Calculated properties

HSE12 predicts that an ultrathin sheet of monoclinic Sn2TaSSe5 (Cm) (1 layer thick) (remark: doubtful) has a work function φ of 5.3 eV.
HSE12s predicts that a (11-20) slab of La3Ba (roughly 11 Å in thickness, outermost Ba sites occupied by Ca) has a work function φ of 2.9 eV.
HSE06 hybrid DFT predicts that the (10-10) surface of Y3MnAl3Ge2 (P-62m) (6.0 Å film) (remark: not the ground state; doubtful) has a work function φ of 3.1 eV.
r²SCAN+D3(BJ)-ATM predicts that the (1 1 0) surface of cubic SnMgSr2 (Fm-3m) (t_film = 17.0 Å) has a work function φ of 2.9 eV.